Calculated properties

Within r²SCAN, orthorhombic BaSrAuSi3(012) surface [Fmmm, #69] is found to have a work function of 3.2 eV.
orthorhombic AgGaTeSe [I2_12_12_1, #24] was studied in r2SCAN+rVV10, where its bulk modulus B equals 52 GPa.
Within HSE06, orthorhombic ordered Cs0.75K0.25S [Immm, #71] is found to have a calculated minimum direct energy gap of 2.57 eV.
Within r²SCAN, L21 Co2FeSn is found to have a formation energy from the elements of -0.1 eV per atom.